Task: estimate the r²SCAN+rVV10 result for SnLiBr3 (space group P63, hexagonal) (remark: without LO-TO splitting).
Answer: highest optical phonon frequency at Γ 300 cm⁻¹

Q: What does r²SCAN+rVV10 give for LiSnP (space group P63mc) (remark: without LO-TO splitting)?
A: The highest optical phonon frequency at Γ is 324 cm⁻¹.

Task: estimate the r²SCAN+rVV10 result for CuLaS2 (space group P21/c, monoclinic) (remark: without LO-TO splitting).
Answer: highest optical phonon frequency at Γ 306 cm⁻¹

Q: What does r²SCAN+rVV10 give for lithium calcium hexafluoroaluminate (LiCAF) (remark: without LO-TO splitting)?
A: The highest optical phonon frequency at Γ is 716 cm⁻¹.